Simulation summary

Q: What does DFT-r2SCAN give for the recoil ejection of GaBr from the surface of restructured form of amorphous InGaZnO4 with OH, subsequently with OH swapped for Br at 5.2/nm² (kick along the outward normal to the group GaBr as a whole with ligands that it shared with its neighbours, which has 4 Ga-O and 1 Br-In bonds to the surface and whose Ga lies 2.33 Å below the highest atom, 1.16 nm² cell at 0 K) (remark: a learned potential made the glass)?
A: The mean length of its Ga–O bonds with the surface prior to the kick is 1.91 angstrom, the pre-recoil Br–In bond distance between the kicked species and the surface is 2.56 angstrom, the Ga-Br bond length within the group before the kick is 2.68 angstrom, the net Bader (AIM) charge on the group in the pre-recoil state is 1.33 e, the q(Ga) of the kicked atom (Bader partitioning, before recoil) is 1.84 e and the average Bader charge on the bonded In neighbours prior to recoil is 1.75 e.